Compound, Symmetry, Functional, Remark, "E − E(Cmmm order, 50% unlike pairs) [meV per atom]"
Co2FeAl, Cmmm, DFT (LDA), doubtful: it includes the strain energy of another functional's geometry, -5.119